First-principles data

[DFT (PBEsol)] Ir2RhAl8 in Immm: bulk modulus B0 = 154 GPa
[EAM (force field)] FeMoCo16 in C2/m: bulk modulus B0 = 166 GPa
[PET-OMAD-S+D3(BJ) (machine-learned potential)] trigonal ZrSn2S6 in #162: bulk modulus B0 = 39 GPa
[EAM (force field)] FeCoNi5Pt in Immm: bulk modulus B0 = 190 GPa